DFT results

| compound | space group | case | theory | result | experiment |
|---|---|---|---|---|---|
| Ca2MgTeO6 | No. 14 | - | GGA-PBE | density 4.51 g/cm^3; energy relative to the most stable decomposition products 2 meV per atom; cohesive energy per atom 4.94 eV atom⁻¹ | - |
| lithium manganese(III) oxide | No. 8 | - | r2SCAN+U+rVV10 | density 4.17 g/cm^3; energy relative to the most stable decomposition products 40 meV per atom | LiMnO2 (orthorhombic, Pmmn): density 4.2 g/cm³ |
| K2SnTeO6 | No. 163 | - | r2SCAN+rVV10 | density 4.53 g/cm^3; cohesive energy per atom 4.23 eV atom⁻¹ | - |
| Cs2NbOBr5 | Cmcm | - | r²SCAN | density 4.16 g/cm^3; energy relative to the most stable decomposition products 19 meV per atom; cohesive energy per atom 3.72 eV atom⁻¹ | - |
| Ba3Ti3O6(BO3)2 | No. 189 | - | r²SCAN | density 4.99 g/cm^3; energy relative to the most stable decomposition products 14 meV per atom; cohesive energy per atom 6.55 eV atom⁻¹ | - |
| NaAg2F6 | No. 1 | - | r²SCAN | density 4.23 g/cm^3; energy relative to the most stable decomposition products 77 meV per atom; cohesive energy per atom 2.97 eV atom⁻¹; total density of states (TDOS) at E_F 0.22 per eV per atom | - |
| CrVO5 | No. 85 | - | r2SCAN+U | density 3.44 g/cm^3 | - |
| KAg2VS4 | No. 82 | no spin | r2SCAN+rVV10 | density 2.89 g/cm^3; cohesive energy per atom 3.76 eV atom⁻¹ | - |
| NaLi2N | No. 166 | - | r²SCAN | density 1.80 g/cm^3; energy relative to the most stable decomposition products 152 meV per atom; cohesive energy per atom 2.42 eV atom⁻¹ | - |
| K2VBr4F2 | I4/mmm | - | r2SCAN+U+rVV10 | density 3.48 g/cm^3; energy relative to the most stable decomposition products 20 meV per atom | - |
| Th3Sn2Te2 | I213 | - | GGA-PBE | density 9.31 g/cm^3; energy relative to the most stable decomposition products 40 meV per atom; cohesive energy per atom 5.15 eV atom⁻¹; total density of states (TDOS) at E_F 0.44 per eV per atom | - |
| NaMg4Ag5 | P4/m | no spin | r²SCAN | density 5.83 g/cm^3; cohesive energy per atom 2.37 eV atom⁻¹; total density of states (TDOS) at E_F 0.282 per eV per atom | - |
| CoGa2O4 | Imma | - | r2SCAN+U+rVV10 | density 6.11 g/cm^3; energy relative to the most stable decomposition products 20 meV per atom | - |
| trisodium phosphate | No. 121 | - | r²SCAN | density 2.52 g/cm^3; energy relative to the most stable decomposition products 37 meV per atom; cohesive energy per atom 4.58 eV atom⁻¹ | Na3PO4 (P-421c): cohesive energy 3550.7 kJ/mol, or 4.6 eV per atom (enthalpy of atomisation at 298.15 K) |
| MnScO3 | P63/mmc | - | r2SCAN+U | density 4.42 g/cm^3; energy relative to the most stable decomposition products 38 meV per atom | MnScO3 (P63cm): density 4350 kg/m³, or 4.35 g/cm³ |
| Ta3Ni4Be2Si2 | No. 71 | - | GGA-PBE | density 10.27 g/cm^3; cohesive energy per atom 5.90 eV atom⁻¹; total density of states (TDOS) at E_F 0.54 per eV per atom | - |
| Cr3F7 | No. 13 | - | r2SCAN+U | density 3.49 g/cm^3 | - |
| Co2AsO3(AsO4) | No. 1 | - | r2SCAN+U | density 4.35 g/cm^3 | - |
| Sr2ZrTiO6 | No. 87 | - | r²SCAN | density 5.28 g/cm^3; energy relative to the most stable decomposition products 14 meV per atom; cohesive energy per atom 6.61 eV atom⁻¹ | - |
| HfAuAl | No. 187 | - | r²SCAN | density 12.22 g/cm^3; cohesive energy per atom 5.05 eV atom⁻¹; total density of states (TDOS) at E_F 0.24 per eV per atom | - |
| NbCo3Pt4 | No. 123 | - | r²SCAN | density 15.52 g/cm^3; energy relative to the most stable decomposition products 72 meV per atom; cohesive energy per atom 5.77 eV atom⁻¹; total density of states (TDOS) at E_F 0.43 per eV per atom | - |
| Hf2TcOs | No. 225 | - | GGA-PBEsol | density 16.00 g/cm^3; total density of states (TDOS) at E_F 0.76 per eV per atom | - |
| Dy3O4Br | No. 63 | - | GGA-PBE | density 7.45 g/cm^3; energy relative to the most stable decomposition products -4 meV per atom | - |
| VWB4 | No. 186 | - | r²SCAN | density 8.85 g/cm^3; energy relative to the most stable decomposition products 33 meV per atom; cohesive energy per atom 6.77 eV atom⁻¹; total density of states (TDOS) at E_F 0.33 per eV per atom | - |
| chalcopyrite CuGaTe2 | I-42d | - | r²SCAN | density 5.90 g/cm^3; energy relative to the most stable decomposition products -36 meV per atom; cohesive energy per atom 3.16 eV atom⁻¹ | density 5.99 g/cm³ (chalcopyrite), cohesive energy 3.239 eV per atom (heat of atomization) |
| sodium dihydrogen phosphide | No. 70 | - | r²SCAN | density 1.14 g/cm^3; cohesive energy per atom 2.53 eV atom⁻¹ | - |
| CsRbCr2Br6 | No. 4 | - | r2SCAN+rVV10 | density 4.30 g/cm^3; energy relative to the most stable decomposition products 18 meV per atom; cohesive energy per atom 3.23 eV atom⁻¹ | - |
| CsTh2Se6 | No. 71 | - | r²SCAN | density 6.32 g/cm^3; energy relative to the most stable decomposition products -44 meV per atom; cohesive energy per atom 4.79 eV atom⁻¹; total density of states (TDOS) at E_F 0.08 per eV per atom | - |
| MnGa2Se4 | I-4 | - | r²SCAN | density 4.81 g/cm^3; energy relative to the most stable decomposition products -17 meV per atom; cohesive energy per atom 3.50 eV atom⁻¹ | - |
| NbRhGe | No. 62 | - | GGA-PBE | density 9.49 g/cm^3; energy relative to the most stable decomposition products -103 meV per atom; cohesive energy per atom 6.10 eV atom⁻¹; total density of states (TDOS) at E_F 0.23 per eV per atom | - |
| Ta3MnCo8 | No. 115 | - | r²SCAN | density 11.79 g/cm^3; energy relative to the most stable decomposition products 42 meV per atom; cohesive energy per atom 5.53 eV atom⁻¹; total density of states (TDOS) at E_F 0.67 per eV per atom | - |
| BeMnO3 | No. 12 | - | r2SCAN+U | density 4.40 g/cm^3; energy relative to the most stable decomposition products 40 meV per atom | - |